Simulation summary

NiRhScSi3 [No. 12] | HSE12s | DOS near EF (about ±0.4 eV) 0.290 states/eV per atom
CuK6Si2O8 [No. 2], F-for-O substitution (F_O) (site 4 of 4), 1 out of 16 | r²SCAN+D4 | net spin magnetization integrated over the cell 1 μ_B | largest on-site spin moment 0.612 μ_B
Ag5Al [P-3m1], (11-20) surface, 8.7 Å film | DFT-r2SCAN | WF 4.21 eV
β-ZrSi [No. 63], Zn-for-Si substitution (Zn_Si), 1 out of 12 | AM05 (remark: doubtful: it includes the strain energy of another functional's geometry) | energy of substitution 1.08 eV
CaLa2Pd [Pnma], (110) surface, 9.0 Å film | r²SCAN-L | DOS near EF (about ±0.2 eV) 1.303 states/eV per atom
Al6Ni6Pt2RuCo [No. 44] | rSCAN | DOS near EF (about ±0.4 eV) 0.595 states/eV per atom
MgZn4 [C2/m], In substituting for Zn (site 1 of 2), 1 in 24 | DFT-HSE06 (remark: doubtful) | DOS near EF (about ±0.4 eV) 0.270 states/eV per atom
Te [No. 152], (0001) face, film thickness 9.9 Å | PBEsol+D3(BJ) (remark: doubtful: it includes the strain energy of another functional's geometry) | specific surface energy 0.58 J/m²
FeRu3Sc4 [No. 139] | MACE-MPA-0 (machine-learned potential) | second-order elastic constant C44 40.75 GPa | Poisson's ratio from the Hill-averaged bulk and shear moduli 0.325 | isotropic aggregate VP 5.421 km/s | polycrystalline transverse sound velocity 2.758 km/s | Debye temperature from elastic constants 361.6 K
Mo2Hf2C3 [No. 12] | DFT-r2SCAN | shortest interatomic distance 2.103 angstrom
Yb5Au3 [I4/mcm], neutral Au interstitial, 32-atom cell | TM | DOS near EF (about ±0.4 eV) 0.498 states/eV per atom
Y4SiSeS2 [No. 10], N-for-S substitution (N_S) (site 1 of 2), N doping level: 12.5% | MVS | DOS near EF (about ±0.4 eV) 0.285 states/eV per atom
CuSr [No. 166], (11-20) face, film thickness 8.5 Å | BEEF-vdW | calculated energy gap 0.00 eV
CaAuMgZnGa [C2] | r²SCAN+SOC | cell volume per atom 20.4 Å³/atom
CdPb2S3 [No. 44] | SCAN+rVV10 (remark: doubtful: it includes the strain energy of another functional's geometry) | formation energy from the elements -0.63 eV atom⁻¹
antiperovskite InTi3N, C-for-N substitution (C_N), 1 out of 8 | DFT (LDA) | calculated E_gap (HOMO-LUMO) 0.000 eV
rock-salt HfC [Fm-3m], Ga substituting for Hf, 1 in 16 | DFT-HSE06 | DOS near EF (about ±0.4 eV) 0.163 states/eV per atom
Ag2Cu3F8 [C2/m], (110) surface, 15.3 Å film | DFT-r2SCAN | mean NN distance 1.955 angstrom | film thickness measured between the outermost atomic centers 13.38 angstrom | shortest interatomic distance 1.835 angstrom
ZnCdMgSe3 [No. 8], neutral Mg monovacancy (V_Mg), 36 atoms/cell | DSH | calculated largest spacing between adjacent energy levels near the Fermi level 1.942 eV | net spin magnetization integrated over the cell 2 μ_B | largest on-site spin moment 0.384 μ_B
MnPdCaGe2 [No. 119], (100) face, film thickness 8.3 Å | DFT (LDA) (remark: doubtful) | spin polarization near EF 0.14 %
VWS3Se [No. 44], Cl-for-S substitution (Cl_S) (site 2 of 3), 1 out of 12 | r²SCAN+D3(BJ) | lattice constant a 3.198 angstrom | cell parameter along the b axis 24.93 angstrom | lattice constant c 5.536 angstrom | average distance from the dopant site to its 3 nearest neighbors 2.432 angstrom | relative change in volume per atom -0.046 %
Ga2PdRu [No. 123] | DFT-PBEsol | Debye temperature from elastic constants 361.3 K
Pt3Cu2Al10 [I4/mmm], neutral H interstitial, 30-atom cell | r²SCAN+SOC | DOS near EF (about ±0.4 eV) 0.324 states/eV per atom
Ni9PtMn2 [No. 65], neutral Ni monovacancy (V_Ni) (site 4 of 4), 24 atoms/cell | PBEsol+DMFT | maximum long-time d-shell magnetic moment in the paramagnetic phase 3.597 μ_B | largest equal-time local magnetic moment of any d shell 3.745 μ_B
MoSn4S10 [C2/m], sheet, 2 layers | rVV10 (remark: doubtful: the cells may differ in a second way, such as a distortion that only some of them made, so their differences needn't come from the stated change) | WF 5.90 eV
RuCoAl2 [Pmm2], neutral Ru-on-Co antisite (next to 8 Al, 4 Co and 2 Ru), 24-atom cell | HISS | DOS near EF (about ±0.4 eV) 0.288 states/eV per atom
MoNbZrN3 [No. 164] | r²SCAN+SOC | DOS near EF (about ±0.4 eV) 0.397 states/eV per atom
Ni8PtPd2CoB4 [No. 8] | DFT-r2SCAN | DOS near EF (about ±0.4 eV) 0.692 states/eV per atom | spin polarization near EF -15.63 % | largest on-site spin moment 1.812 μ_B | alloy formation enthalpy from the Amm2 parent compounds PdPtNi4B2 and CoPdNi4B2 -7.440 meV atom⁻¹
Ru3Nb [No. 139] | DFT-HSE06 | calculated energy gap 0.00 eV [measured: Ru3Nb (phase not stated): band gap = 0 eV (a metal, no gap)]
Al4Pd5Mg [No. 123], (110) face, film thickness 4.3 Å | rev-vdW-DF2 | WF 4.54 eV
SiS, isolated sheet | DFT-r2SCAN | EA 4.70 eV
Mg2La8In [C2/m], (001) surface, 22.8 Å film | DFT-r2SCAN | WF 2.98 eV